Simulation summary

According to r²SCAN+rVV10, the clean RuO2(110) surface with an adsorbed Fe_6 cluster (unreacted with the surface) (remark: this method missed its lab check; rests on an intact structure that is metastable against reacting with the surface; the slab's magnetism may be an artefact) has a total energy difference, heaped or upright configuration minus flat-lying configuration of 0.87 eV.
According to r²SCAN+rVV10, the Nb_6 cluster on α-cristobalite SiO2(101) (2.4 OSiMe3/nm², 2.4 OH/nm²) (unreacted with the surface) (remark: this method missed its lab check; may include a change of the surface itself; an atom lies within the surface; rests on an intact structure that is metastable against reacting with the surface; the flat form isn't level) has a total energy difference, heaped or upright configuration minus flat-lying configuration of -3.25 eV.
At the r²SCAN+rVV10 level, a 5-atom Zn cluster on bare GaAs(110) (unreacted with the surface) (remark: this method missed its lab check; the flat form isn't level) shows a total energy difference, heaped or upright configuration minus flat-lying configuration of 0.13 eV.
According to rev-vdW-DF2, the clean GaN(10-10) surface with an adsorbed Ru_4 cluster (unreacted with the surface) (remark: the same calculation in r2SCAN+rVV10 missed its lab check; a larger cell may hold a lower, longer shape; its magnetic state differs between methods) has a total energy difference, heaped or upright configuration minus flat-lying configuration of 0.85 eV.